Computed values

| crystal | symmetry | case | method | remark | result |
|---|---|---|---|---|---|
| InGaSeTe | P3m1 | sheet, 3 layers | DFT (LDA) | doubtful | ionization potential 5.57 eV |
| In₂Au₂Sn₃ | I4mm | Hg_In center (12-fold site), 1 in 10 | optB88-vdW | doubtful: it includes the strain energy of another functional's geometry | substitution energy E_sub 0.13 eV |
| FrCrSe2 | - | (11-20) film, about 8 Å thick (on the ordered crystal's own axes), with Na for the outermost Fr | HISS | - | ionization potential 4.80 eV |
| PtTe | R3̄m | Ta_Pt center, 1 in 14 | r2SCAN+rVV10 | - | substitution energy E_sub 0.33 eV |
| NbVSb₄ | Cm | - | HISS | - | density of states within about 0.2 eV of the Fermi energy 0.106 states/eV per atom |
| (100)-oriented SrAu₂SnS₄ surface | I222 | 16.2 Å film | HSE03 | - | ionization potential 6.05 eV |
| NaIrPb₂O₆ | R3 | Pb_Na⁰ center, 40-atom cell, from the pure elements | r2SCAN+SOC | doubtful: it includes the strain energy of another functional's geometry | energy of formation 1.72 eV |
| (100)-oriented BeAg₂SnS₄ surface | I4̄ | 11.3 Å film | HISS | doubtful: it includes the strain energy of another functional's geometry | surface energy σ 0.81 J m-2 |
| Na₂CdSTe | P3m1 | Al_Cd center, 1 in 9 | DFT-PBEsol | - | substitution energy E_sub 0.65 eV |
| (110)-oriented Zr₂TiCu surface | P4/mmm | 10.8 Å film | MS-PBEl | doubtful: it includes the strain energy of another functional's geometry | surface energy σ 1.70 J m-2 |
| (001)-oriented Pd₂Au surface | C2/c | 9.2 Å film | DFT (r2SCAN) | - | workfunction 5.34 eV |
| NbWB | Cmcm | - | r2SCAN+SOC | - | formation enthalpy -0.55 eV atom⁻¹ |